DFT results

With DFT-PBEsol, we obtain for L12 Ni3Ti (remark: without LO-TO splitting) an ω_max(Γ) of 280 cm^-1.

Calculations on SnPb2S2Te (P-3m1) (uniaxial strain ∥ [0001]: +2.4%, transverse dimensions constant) with hybrid DFT (HSE06) yield a calculated direct band gap of 0.659 eV, a strain energy of 3.657 meV per atom and a uniaxial tensile stress (negative in compression) of 1.775 GPa.